DFT results

According to r2SCAN, an O atom (bonded to 1 In and 3 Zn; 3.27 Å from the defect) at an O vacancy holding two H (charge +2; as one H on metal and a hydroxyl; the missing O was bonded to 1 In and 3 Zn; nearest metals Zn at 1.9 Å, Zn at 1.9 Å, In at 2.4 Å, Zn at 2.5 Å and Zn at 3.0 Å) in a-InZnO (In:Zn = 1:3) (remark: not checked against measurements; a learned potential made the glass; without the cell's charged background, about 0.2 eV higher per unit of positive charge; with the core hole its sign may differ) has an initial-state O 1s core-level binding energy shift relative to the O average in the defect-free film of 0.08 eV and an initial-state O 1s core-level shift (CLS) from the same atom's binding energy in the pristine structure of 0.07 eV. According to r2SCAN, an O atom (bonded to 1 In and 2 Ga; 2.75 Å from the defect) at an O vacancy (charge +2; the missing O was bonded to 1 In and 3 Ga; nearest metals Ga at 2.2 Å, In at 2.3 Å, Ga at 2.5 Å, Ga at 2.6 Å and Ga at 3.0 Å) in amorphous InGaZnO_x (In/Ga/Zn molar ratio 1/3/2) (remark: not checked against measurements; a learned potential made the glass; without the cell's charged background, about 0.2 eV higher per unit of positive charge; with the core hole its sign may differ) has an initial-state O 1s core-level binding energy shift relative to the O average in the defect-free film of -0.30 eV and an initial-state O 1s core-level shift (CLS) from the same atom's binding energy in the pristine structure of -0.22 eV. According to r2SCAN, an O atom (bonded to 1 In, 1 Ga and 1 Zn; 2.24 Å from the defect) at interstitial H (charge -1; as a hydroxyl; nearest metals In at 2.5 Å, In at 2.7 Å, Ga at 2.9 Å, In at 3.0 Å and Ga at 3.0 Å) in amorphous InGaZnO4 of low density (5.53 g/cm³) (remark: not checked against measurements; a learned potential made the glass; it may ionize in a larger cell; metals trap two of the electrons, and in HSE06 such forms are almost never as stable as charge +1; without the cell's charged background, about 0.2 eV higher per unit of positive charge; with the core hole its sign may differ) has an initial-state O 1s core-level binding energy shift relative to the O average in the defect-free film of 0.03 eV and an initial-state O 1s core-level shift (CLS) from the same atom's binding energy in the pristine structure of 0.24 eV. According to r2SCAN, an O atom (bonded to 4 Zn; 2.50 Å from the defect) at an O vacancy (charge +2; the missing O was bonded to 1 In and 3 Zn; nearest metals In at 2.1 Å, Zn at 2.3 Å, Zn at 2.5 Å, Zn at 2.8 Å and Ga at 3.4 Å) in amorphous InGaZnO_x (In/Ga/Zn molar ratio 1/1/2) (remark: not checked against measurements; a learned potential made the glass; without the cell's charged background, about 0.2 eV higher per unit of positive charge; with the core hole its sign may differ) has an initial-state O 1s core-level binding energy shift relative to the O average in the defect-free film of 0.52 eV and an initial-state O 1s core-level shift (CLS) from the same atom's binding energy in the pristine structure of 0.53 eV. According to r2SCAN, an O atom (bonded to 3 In; 3.89 Å from the defect) at an O vacancy holding two H (charge +2; as one H on metal and a hydroxyl; the missing O was bonded to 4 In; nearest metals In at 2.1 Å, In at 2.5 Å, In at 2.8 Å, In at 2.9 Å and In at 3.5 Å) in amorphous In2O3 (remark: not checked against measurements; a learned potential made the glass; without the cell's charged background, about 0.2 eV higher per unit of positive charge; with the core hole its sign may differ) has an initial-state O 1s core-level binding energy shift relative to the O average in the defect-free film of -0.33 eV and an initial-state O 1s core-level shift (CLS) from the same atom's binding energy in the pristine structure of 0.16 eV. At the r2SCAN level, an O atom (bonded to 3 In and 1 Ga; 2.88 Å from the defect) at interstitial H (charge -1; as H on metal; nearest metals In at 1.8 Å, In at 1.9 Å, Ga at 2.8 Å, Ga at 3.2 Å and In at 3.5 Å) in a-InGaO (In:Ga = 3:1) (remark: not checked against measurements; a learned potential made the glass; usually not the lowest form at this charge; without the cell's charged background, about 0.2 eV higher per unit of positive charge; with the core hole its sign may differ) shows an initial-state O 1s core-level binding energy shift relative to the O average in the defect-free film of -0.11 eV and an initial-state O 1s core-level shift (CLS) from the same atom's binding energy in the pristine structure of -0.05 eV. At the r2SCAN level, an O atom (neighbours Zn at 1.97 Å (which has 4 O), Zn at 2.03 Å (5 O), In at 2.21 Å (6 O), In at 2.22 Å (6 O); 3.74 Å from the defect) at an O vacancy (charge +2; the missing O was bonded to 3 In; nearest metals In at 2.1 Å, In at 2.3 Å, In at 2.9 Å, Zn at 2.9 Å and Zn at 3.1 Å) in a-InZnO (In:Zn = 1:5) (remark: not checked against measurements; a learned potential made the glass; includes a lasting rearrangement of the glass; without the cell's charged background, about 0.2 eV higher per unit of positive charge; with the core hole its sign may differ) shows an initial-state O 1s core-level binding energy shift relative to the O average in the defect-free film of -0.55 eV and an initial-state O 1s core-level shift (CLS) from the same atom's binding energy in the pristine structure of -0.57 eV. According to r2SCAN, an O atom (bonded to 1 In, 1 Ga and 1 Zn; 2.25 Å from the defect) at an O vacancy holding two H (charge +2; as one H on metal and a hydroxyl; the missing O was bonded to 1 Ga and 3 Zn; nearest metals Ga at 1.8 Å, Zn at 2.1 Å, Zn at 2.3 Å, Zn at 2.8 Å and Zn at 3.3 Å) in amorphous InGaZnO_x (In/Ga/Zn molar ratio 1/3/6) (remark: not checked against measurements; a learned potential made the glass; the structure isn't a minimum in HSE06; without the cell's charged background, about 0.2 eV higher per unit of positive charge; with the core hole its sign may differ) has an initial-state O 1s core-level binding energy shift relative to the O average in the defect-free film of -0.36 eV and an initial-state O 1s core-level shift (CLS) from the same atom's binding energy in the pristine structure of 0.14 eV.